Task: estimate the scalar-relativistic LDA result for an isolated neutral Rb–Tl atom pair (collision: head-on, energy: CM frame, electronic state: lowest found) (remark: not checked against measurements).
Answer: distance of closest approach (at 300 eV) 0.973 Å, distance of closest approach (at 1000 eV) 0.722 Å and distance of closest approach (at 3000 eV) 0.525 Å

Task: estimate the scalar-relativistic r²SCAN result for an isolated neutral Na–Te atom pair (collision: head-on, energy: CM frame, electronic state: lowest found) (remark: not checked against measurements).
Answer: distance of closest approach (at 1000 eV) 0.517 Å and distance of closest approach (at 3000 eV) 0.3458 Å

Q: What does scalar-relativistic r²SCAN give for an isolated neutral Cd–Lu atom pair (collision: head-on, energy: CM frame, electronic state: lowest found) (remark: not checked against measurements)?
A: The distance of closest approach (at 1 eV) is 2.368 Å, the distance of closest approach (at 3 eV) is 2.131 Å, the distance of closest approach (at 10 eV) is 1.801 Å, the distance of closest approach (at 30 eV) is 1.506 Å, the distance of closest approach (at 100 eV) is 1.206 Å and the distance of closest approach (at 300 eV) is 0.957 Å.

Task: estimate the scalar-relativistic CCSD(T) result for an isolated neutral H–Mn atom pair (collision: head-on, energy: CM frame, electronic state: lowest found) (remark: not checked against measurements; less sure, as one determinant describes the pair poorly).
Answer: distance of closest approach (at 1 eV) 1.152 Å and distance of closest approach (at 3 eV) 1.036 Å